DFT results

Task: estimate the r²SCAN+rVV10 result for the (112̄1) face of EuZn₅ in P6/mmm.
Answer: work function 3.77 eV

Task: estimate the r²SCAN result for Zr₄RuPd in I422.
Answer: energy of formation -0.40 eV/atom

Task: estimate the r²SCAN+rVV10 result for LiRh in P6̄m2 (remark: the magnetic order is undecided).
Answer: net moment 0.00 μB/atom

Task: estimate the optB86b-vdW result for Ga2Se5 in C2/m.
Answer: density 5.10 g/cm³ and energy above competing phases 17 meV/atom

Q: What does a search for hops corrected in HSE06 (with a learned potential, which alone relaxed some or all structures) give for Ca₂Ge₃O₈ in C2/m?
A: The migration barrier for interstitial H in all three directions, by HSE06 is 1.041 eV.

Q: What does r²SCAN+rVV10 give for K₄ZnAs₂ in R3̄m?
A: The net moment is 0.00 μB/atom.

Q: What does r²SCAN+rVV10 give for KHoTe₄ in P4/nbm (remark: 4f levels left out)?
A: The calculated band gap is 0.30 eV.

Q: What does the study of a defect (r²SCAN, against HSE06's band edges, with one trapped carrier's self-interaction removed) give for In on Sn's site in Al2SnO5 in Cmcm?
A: The defect's formation energy in mid-gap, under the growth that favours it is 0.72 eV.